Computed values

Formula  Symmetry  Method  Result
thallium barium manganese chloride (TlBa2MnCl8)  P-1, No. 2  r2SCAN+U+rVV10  energy above the hull (EAH) 84 meV per atom; crystal density 4.07 g/cc; formation enthalpy with spin-orbit coupling -2.033 eV/atom
TiNb2V  P4/mmm  r²SCAN  Drude plasma frequency 5.35 eV; Fermi-surface rms average of v_F 4.00 ×10⁵ m/s; ρ_0λ product 7.17 ×10⁻¹⁶ Ω m²; ω_p,min 5.28 eV; max. plasma freq. 5.39 eV; ρλ product along the best axis 7.09 ×10⁻¹⁶ Ω m²
FeGe2O4  Imma, No. 74  r2SCAN+U  average Bader volume per Fe atom 12.7 Å^3; average Bader volume per Ge atom 9.8 Å^3; average Bader volume per O atom 12.6 Å^3
tetragonal CuO4Rh2  -  r²SCAN  unscreened Drude plasma frequency ħω_p 1.16 eV; minimum unscreened plasma energy over polarizations 0.93 eV; lowest plasmon energy 8.76 eV; solar energy absorption of an opaque layer 71 %; daylight transmission at 10 nm thickness 52 %; hyperbolic bandwidth 0.00 eV
yttrium cobalt germanide (Y3Co2Ge7)  Cmmm, No. 65  r²SCAN  4d-projected electron count per Y site in the occupied bands 2.2; centroid of the occupied Y 4d PDOS (E_F = 0) -3.00 eV; 3d-projected electron count per Co site in the occupied bands 8.0; centroid of the occupied Co 3d PDOS (E_F = 0) -1.95 eV; 4s-projected electron count per Ge site in the occupied bands 1.4; centroid of the occupied Ge 4s PDOS (E_F = 0) -8.78 eV
Ga  Cmce  r²SCAN  small-sphere absorption in water over the 400–700 nm range 5.7 μm²/μm³; small-sphere absorption in water over the 700–1350 nm range 2.3 μm²/μm³
strontium palladium antimonide (SrPd2Sb)  Pna21, No. 33  r²SCAN  average Bader volume per Sr atom 18.8 Å^3; average Bader volume per Pd atom 22.6 Å^3; average Bader volume per Sb atom 25.3 Å^3
iron aluminum iridium oxide (FeAlIrO6)  P-31c, No. 163  r2SCAN+U  Fe 3d PDOS at E_F (states/eV/Fe atom) 0.029; Al 3p PDOS at E_F (states/eV/Al atom) 0.002; Ir 5d PDOS at E_F (states/eV/Ir atom) 0.20; O 2p PDOS at E_F (states/eV/O atom) 0.073